GaAsP2Se6 (R3), sheet, 1 layer by r²SCAN+rVV10 -> EA 4.30 eV
chalcopyrite BeSiAs2 (No. 122), (110)-oriented surface, 3.8 Å thick by HSE06@PBE -> EA 4.02 eV